rev-vdW-DF2 gives SiCl2N(C(CH3)(NCH(CH3)2))(CH(CH3)2) on Si-terminated CoSi2(111) a shortest bond from adsorbate N to surface Si of 1.94 Å, a shortest bond from adsorbate Si to surface Co of 2.22 Å, a shortest bond from adsorbate Si to surface Si of 2.81 Å, a longest C-C bond length within the adsorbate of 1.54 Å, a longest C-N bond length within the adsorbate of 1.50 Å and a N-Si bond length within the adsorbate of 1.83 Å.
rev-vdW-DF2 gives SiMe3(NHSiMe3) adsorbed on bare NiSi(010), in the setting Pnma, whose b is the shortest axis (molecular adsorbate, areal density 0.44 nm⁻²) (remark: the thin slab distorts; the surface is metastable, as it has a lower form; at best metastable, as a reacted form is lower in r2SCAN+rVV10) a shortest bond from adsorbate N to surface Si of 2.07 Å.
r²SCAN+rVV10 predicts that SiMe3(NMe2) adsorbed on Si(100)-(2×1), with one F on each dimer atom (molecular adsorbate, areal density 0.85 nm⁻²) has a shortest bond from adsorbate N to surface Si of 2.00 Å, a largest change in Si-N bond length on adsorption of 0.152 Å, a largest change in C-N bond length on adsorption of 0.047 Å and a largest change in Si-C bond length on adsorption of -0.014 Å.